DFT results

| compound | space group | system | theory | remark | static dielectric constant ε$_{0}$ |
|---|---|---|---|---|---|
| HgMgC$_{4}$N$_{4}$S$_{4}$ | I$\bar{4}$, no. 82 | - | r2SCAN | - | 5.4 |
| KLiZnTe2 | P3m1 | - | PBEsol | doubtful | 10.3 |
| K$_{2}$NbAsO$_{6}$ | Fm$\bar{3}$m, no. 225 | - | PBEsol | - | 36.2 |
| NaAuF$_{4}$ | I4/mcm, no. 140 | - | r2SCAN+D3(BJ) | - | 4.8 |
| CsKAg2O4 | C2 | -1% biaxial strain in the (001) plane | r2SCAN | - | 6.6 |
| Cs2Cd2OSe2 | C2/m | - | r2SCAN+D3(BJ) | - | 10.6 |
| cubic RbMgCl$_{3}$ | - | -1% biaxial strain in the (110) plane | PBEsol | - | 9.0 |
| KSePS | Cc, no. 9 | - | r2SCAN | - | 7.3 |
| CaZnW$_{2}$O$_{8}$ | I$\bar{4}$, no. 82 | - | PBEsol | - | 34.1 |
| BaSrTe2O6 | R-3 | - | r2SCAN | - | 10.5 |
| Cs3LaSc2S6 | Cm | - | PBEsol | - | 15.4 |
| Sr$_{2}$Ag$_{2}$AsPO$_{8}$ | Amm2, no. 38 | +1% uniaxial strain along [010] | PBEsol | - | 10.3 |